Computed values

polar o-HfO₂ with 3.12% of the cations replaced by Be and 1.56% of the O sites left vacant as compensation, (111)-oriented film at 0% biaxial strain, single Hf₃₁BeO₆₃ special quasirandom structure, lowest unconstrained polarization-switching path found for 32 formula units; HSE06 on r²SCAN+rVV10 geometries; calculated band gap (at the transition state): 6.00 eV
tetragonal (P42/nmc) Hf₀.₅Zr₀.₅O₂ with S on 6.25% of the anion sites, σ = 0, single SQS configuration, Hf₁₆Zr₁₆O₆₀S₄; HSE06 on r²SCAN+rVV10 geometries (remark: not checked against measurements; the tetragonal cell is distorted, and is tetragonal only on average); calculated band gap (counting any defect levels): 3.53 eV
polar Pca2₁ phase of ZrO₂ with 3.12 cat.% Ge and 3.12 cat.% Ti, σ = 0, single SQS configuration, Zr₃₀GeTiO₆₄; HSE06 on r²SCAN+rVV10 geometries (remark: not checked against measurements); calculated band gap (counting any defect levels): 4.70 eV
wurtzite-structure GaN containing 12.5 at.% strontium and 12.5 at.% hafnium relative to total cations, zero stress, single Ga₃₆Sr₆Hf₆N₄₈ SQS, lowest-energy unconstrained switching path found, 48 f.u. reversed; HSE06 on r²SCAN+rVV10 geometries; calculated band gap (at the transition state): 2.21 eV
polar o-ZrO₂ with 6.25% of the cations replaced by Ga and 1.56% of the O sites left vacant as compensation, film orientation (001), -2% biaxial strain, Zr₃₀Ga₂O₆₃ simulation cell, one quasi-random structure; HSE06 on r²SCAN+rVV10 geometries (remark: not checked against measurements); calculated band gap (counting any defect levels): 5.24 eV
polar Pca2₁ phase of HfO₂ with 6.25 cat.% Si and 6.25 cat.% Ti, σ = 0, single SQS configuration, Hf₂₈Si₂Ti₂O₆₄; hybrid DFT (HSE06) (remark: not checked against measurements; the polar phase is strongly distorted); calculated band gap (counting any defect levels): 5.01 eV
(Sc, V)-codoped t-HfO₂ (P42/nmc) with dopants on 9.38% and 9.38% of cation sites, respectively, σ = 0, single SQS configuration, Hf₂₆Sc₃V₃O₆₄; HSE06 on r²SCAN+rVV10 geometries (remark: not checked against measurements; the tetragonal cell is distorted, and is tetragonal only on average); calculated band gap (counting any defect levels): 3.57 eV
α-PbO2-type TiO2 with 2 W for Ti and 1 Ti vacancy in 16 formula units, lowest-energy configuration found, zero stress, space group C2; HSE06 on r²SCAN+rVV10 geometries (remark: not checked against measurements; the α-PbO2-type cell's phonons weren't tested); calculated band gap: 3.95 eV
monoclinic HfO₂ (P21/c) alloyed with Ti at 12.5% of the metal sites, epitaxially strained to the (111) plane of the polar phase at -2% biaxial strain, in its own lowest-energy orientation, single Hf₂₈Ti₄O₆₄ SQS; HSE06 on r²SCAN+rVV10 geometries (remark: not checked against measurements; the monoclinic phase is strongly distorted); calculated band gap (counting any defect levels): 4.82 eV
bilayer of α-In2Se3-type Ga2Te3 (fourfold side up) on α-In2Se3-type Ga2Te3 (fourfold side down) in AbBcA BcAaB stacking, stacking listed bottom to top, anions in uppercase; DFT (LDA) (remark: not checked against measurements; rough, as the gap is nearly or fully closed; a layer's own planes slip at some shifts, so it may keep its form only by symmetry; a negative gap means that bands overlap); calculated band gap: -0.11 eV
Cr-doped layered hexagonal GaN (25% of cation sites, layers held flat), σ = 0, single SQS configuration, Ga₃₆Cr₁₂N₄₈; HSE06 on r²SCAN+rVV10 geometries (remark: this method missed its lab check; an electronic state is unsure); calculated band gap (counting any defect levels): 1.54 eV
monoclinic ZrO₂, space group P21/c, with Zn on 6.25% and Mo on 6.25% of cation sites, σ = 0, single SQS configuration, Zr₂₈Zn₂Mo₂O₆₄; DFT (LDA) (remark: not checked against measurements); calculated band gap (counting any defect levels): 1.87 eV
polar orthorhombic (Pca21) HfO2 with Sc on 12.5% of the cation sites and compensating vacancies on 3.12% of the O sites, (001) film at -2% biaxial strain, one quasi-random Hf28Sc4O62 cell; HSE06 on r²SCAN+rVV10 geometries (remark: not checked against measurements); calculated band gap (counting any defect levels): 5.40 eV
antipolar orthorhombic Pbca ZrO₂ with cation fractions of 6.25% aluminum and 3.12% tungsten, σ = 0, single SQS configuration, Zr₂₉Al₂WO₆₄; DFT (r2SCAN) (remark: not checked against measurements); calculated band gap (counting any defect levels): 3.05 eV
La- and Cl-doped o-ZrO₂ (Pca2₁), La on 3.12% of cation sites and Cl on 1.56% of anion sites, fully relaxed, one Zr₃₁LaO₆₃Cl SQS, uniform shift-across (SA) switching path through Pbcm, O passing through the cation planes; HSE06 on r²SCAN+rVV10 geometries; calculated band gap (at the transition state): 5.23 eV
AbC BcA-stacked parallel CaI₂ bilayer, stacking listed bottom to top, anions in uppercase; rev-vdW-DF2 (remark: not checked against measurements); calculated band gap: 3.65 eV